DFT results

At the PBEsol level, disorder due to antisite defects in nickel disilicide (NiSi2) in Fm-3m, No. 225 (S_LRO = 0.74, versus 1 for the ordered crystal and 0 for random site occupancy) shows a N(E_F) of 0.30 states/(eV atom) and a per-atom energy increase over the pristine crystal of 0.126 eV per atom.
According to PBEsol on rescaled r2SCAN geometries, an isolated [100] nanowire with a diameter of 0.99 nm, made of niobium phosphide (NbP) in I41md, No. 109 (16 atoms per unit cell, composition Nb8P8) has a N(E_F) of 0.734 states/(eV atom).
At the PBEsol on rescaled r2SCAN geometries level, an unsupported (100) film with a thickness of 0.19 nm, made of rhodium metal (Rh) in Fm-3m, No. 225 (1 ML thick) shows a N(E_F) of 1.94 states/(eV atom).
At the r2SCAN on rescaled PBEsol geometries level, a free-standing 0.48 nm diameter [100] nanowire of Co in Fm-3m (6 atoms per repeat) shows a N(E_F) of 0.802 states/(eV atom).
At the PBEsol on rescaled r2SCAN geometries level, an isolated [110] nanowire with a diameter of 0.48 nm, made of ruthenium monosilicide (RuSi) in Pm-3m, No. 221 (6 atoms per unit cell, composition Ru3Si3) shows a smeared DOS at E_F (Fermi level inside the gap) of 0.245 states/(eV atom).
At the LDA on PBEsol geometries level, randomly distributed Ge_Si substitutional defects in nickel monosilicide (NiSi) in Pnma, No. 62 (concentration 12% on the silicon sublattice, 6.2 per 100 sites overall) shows a N(E_F) of 0.27 states/(eV atom).
According to RPBE on rescaled r2SCAN geometries, a free-standing 0.96 nm diameter [111] nanowire of RhAl in Pm-3m (28 atoms per repeat, as Al14Rh14) has a N(E_F) of 0.812 states/(eV atom).
According to LDA on PBEsol geometries, vacancies created by randomly removing Al atoms in scandium trialuminide (Al3Sc) in Pm-3m, No. 221 (concentration 16% on the aluminum sublattice, 12.0 per 100 sites overall) has a N(E_F) of 0.46 states/(eV atom).
At the r2SCAN level, an unsupported (100) film with a thickness of 1.73 nm, made of molybdenum (Mo) in Im-3m, No. 229 (thickness of 11 atomic planes) shows a N(E_F) of 0.739 states/(eV atom).
At the RPBE on rescaled PBEsol geometries level, an isolated [110] nanowire with a diameter of 0.64 nm, made of platinum (Pt) in Fm-3m, No. 225 (6-atom repeat unit) shows a N(E_F) of 1.74 states/(eV atom).
At the PBEsol on rescaled r2SCAN geometries level, an isolated [100] nanowire with a diameter of 0.44 nm, made of tungsten (W) in Im-3m, No. 229 (3-atom repeat unit) shows a N(E_F) of 1.68 states/(eV atom).
According to r2SCAN, an unsupported (100) film with a thickness of 1.16 nm, made of tantalum phosphide (TaP) in I41md, No. 109 (thickness of 7 atomic planes) (remark: magnetic here, unlike the bulk, perhaps spuriously) has a N(E_F) of 0.251 states/(eV atom).